Formula; Space group; System; Functional; Remark; Result
CuAl; C2/m; randomly placed N atoms on Cu sites, 6.0 per 100 lattice sites, or 12% of the Cu sites, atoms at rest, averaged over directions; LDA + Kubo-Greenwood on PBEsol geometries; the lattice partly rebuilt itself on relaxing; "ρ_0 95.6 μΩ·cm; ratio of residual resistivity ρ_0 to defect content 16 μΩ cm per % of sites"
V3Si; Pm-3n; randomly placed V atoms on Si sites, 6.2 per 100 lattice sites, or 25% of the Si sites, atoms at rest, averaged over directions; r²SCAN + Kubo-Greenwood on PBEsol geometries; may be somewhat high, as the method gives the perfect crystal a resistivity too; "ρ_0 74.0 μΩ·cm; ratio of residual resistivity ρ_0 to defect content 12 μΩ cm per % of sites"
cubic Ta; Im-3m, #229; randomly distributed substitutional Ni on Ta sites, 12.0 per 100 lattice sites, atoms at rest, averaged over directions; r²SCAN + Kubo-Greenwood on PBEsol geometries; -; "ρ_0 52.5 μΩ·cm; ratio of residual resistivity ρ_0 to defect content 4.4 μΩ cm per % of sites"
Ru72Ta18N10 (amorphous); -; melt-quenched, atoms at rest; PBEsol + Kubo-Greenwood; "the same calculation in r2SCAN missed its lab check on glasses; a learned potential made the glass"; zero-temperature resistivity 121 μΩ·cm
cubic NiAl; Pm-3m, #221; randomly distributed substitutional In on Al sites, 25.0 per 100 lattice sites, or 50% of the Al sites, atoms at rest, averaged over directions; r²SCAN + Kubo-Greenwood on PBEsol geometries; "over 15% unsure, as the sampled cells differ; the extrapolation to zero broadening is over 20% unsure"; "ρ_0 7.2 μΩ·cm; ratio of residual resistivity ρ_0 to defect content 0.29 μΩ cm per % of sites"
cubic CoSi2; Fm-3m, #225; randomly distributed substitutional Co on Si sites, 12.1 per 100 lattice sites, or 18% of the Si sites, begun with parallel moments, atoms at rest, averaged over directions, two spin channels in parallel; LDA + Kubo-Greenwood on PBEsol geometries; spin mixing could raise it; "ρ_0 177 μΩ·cm; ratio of residual resistivity ρ_0 to defect content 15 μΩ cm per % of sites"
amorphous Mo45N30O25; -; melt-quenched, atoms at rest; PBEsol + Kubo-Greenwood; "the same calculation in r2SCAN missed its lab check on glasses; the true value may be far higher, owing to localization; a learned potential made the glass"; zero-temperature resistivity 322 μΩ·cm
cubic Al3Sc; Pm-3m, #221; randomly distributed substitutional Zn on Al sites, 2.9 per 100 lattice sites, or 4% of the Al sites, atoms at rest, averaged over directions; LDA + Kubo-Greenwood on PBEsol geometries; the extrapolation to zero broadening is over 20% unsure; "ρ_0 2.8 μΩ·cm; ratio of residual resistivity ρ_0 to defect content 0.97 μΩ cm per % of sites"
cubic Ir; Fm-3m, #225; randomly distributed substitutional Zn on Ir sites, 5.8 per 100 lattice sites, atoms at rest, averaged over directions; PBEsol + Kubo-Greenwood; -; "ρ_0 23.4 μΩ·cm; ratio of residual resistivity ρ_0 to defect content 4.1 μΩ cm per % of sites"
Cu; Fm-3m; randomly placed Ir atoms on Cu sites, 2.9 per 100 lattice sites, atoms at rest, averaged over directions; PBEsol + Kubo-Greenwood; -; "ρ_0 14.0 μΩ·cm; ratio of residual resistivity ρ_0 to defect content 4.9 μΩ cm per % of sites"
orthorhombic NiSi; Pnma, #62; randomly distributed substitutional W on Ni sites, 3.1 per 100 lattice sites, or 6% of the Ni sites, atoms at rest, averaged over directions; PBEsol + Kubo-Greenwood; -; "ρ_0 76.7 μΩ·cm; ratio of residual resistivity ρ_0 to defect content 25 μΩ cm per % of sites"
orthorhombic TiSi2; Fddd, #70; randomly distributed substitutional V on Ti sites, 2.9 per 100 lattice sites, or 9% of the Ti sites, atoms at rest, averaged over directions; r²SCAN + Kubo-Greenwood on PBEsol geometries; the extrapolation to zero broadening is over 20% unsure; "ρ_0 8.3 μΩ·cm; ratio of residual resistivity ρ_0 to defect content 2.9 μΩ cm per % of sites"
Ti45C30N25 (amorphous); -; melt-quenched, atoms at rest; PBEsol + Kubo-Greenwood; "the same calculation in r2SCAN missed its lab check on glasses; the true value may be far higher, owing to localization; some light atoms bonded to each other; a learned potential made the glass"; zero-temperature resistivity 285 μΩ·cm
Ta36Al24C40 (amorphous); -; melt-quenched, atoms at rest; PBEsol + Kubo-Greenwood; "the same calculation in r2SCAN missed its lab check on glasses; some light atoms bonded to each other; a learned potential made the glass"; zero-temperature resistivity 219 μΩ·cm
Ta45Al30N25 (amorphous); -; melt-quenched, atoms at rest; PBEsol + Kubo-Greenwood; "the same calculation in r2SCAN missed its lab check on glasses; a learned potential made the glass"; zero-temperature resistivity 218 μΩ·cm
Rh; Fm-3m; randomly placed Re atoms on Rh sites, 12.0 per 100 lattice sites, atoms at rest, averaged over directions; LDA + Kubo-Greenwood on PBEsol geometries; -; "ρ_0 19.3 μΩ·cm; ratio of residual resistivity ρ_0 to defect content 1.6 μΩ cm per % of sites"